Simulation summary

r2SCAN+rVV10 predicts that SnPbTeSe (Cm) has an average distance from Te to its 3 nearest neighbors of 3.032 Å.